Crystal  Case  Method  Nearest-neighbor distance from the molecule's Mo to inhibitor H [Å]  Elevation of the precursor's Mo above the highest non-hydrogen atom of the undisturbed layer [Å]  sum of the Bader net atomic charges over the adsorbed molecule [e]
clean molybdenum (110) surface  bis(tert-butylimido)bis(dimethylamido)molybdenum adsorbed on a full inhibitor layer of 3-hexyne (bound by hexyne → C6H9* + ½ H2; 3.3 per nm²), 1.54 nm² supercell  r2SCAN+rVV10  3.20  4.0  0.01